DFT results

Task: estimate the SOGGA11 result for cubic AlCu2Ti [F-43m, #216].
Answer: electronic density of states near the Fermi level (within about 0.2 eV) 0.608 states/eV per atom and mean carrier speed at the Fermi energy 3.192 10⁵ m/s

Task: estimate the DFT (PBEsol) result for tetragonal CN3TaV3 [P4mm, #99].
Answer: wavenumber of the lowest-lying optical phonon at the Brillouin zone centre (negative if imaginary) 87.39 cm^-1